DFT results

Compound, Theory, Result
reaction HCOOH* + O* → HCOO* + OH* on the Mo(321) surface, harmonic transition-state theory on RPBE//rev-vdW-DF2, "log10 of the forward rate constant in s⁻¹ at 200 °C, per site at unit coverages 9.0; log10 of the forward rate constant in s⁻¹ at 300 °C, per site at unit coverages 9.6; log10 of the forward rate constant in s⁻¹ at 400 °C, per site at unit coverages 9.9; log10(k_rev/s⁻¹) at 300 °C, per site at unit coverages 1.9"
decomposition of surface-bound COOH to surface-bound COH and oxygen adatom on Ru(10-15), harmonic transition-state theory on RPBE//rev-vdW-DF2, "log10 kf(200 °C) in s⁻¹ -1.7; log10 kf(300 °C) in s⁻¹ 0.8; log10 kf(400 °C) in s⁻¹ 2.5; log10(k_rev/s⁻¹) at 300 °C, per site at unit coverages -2.1"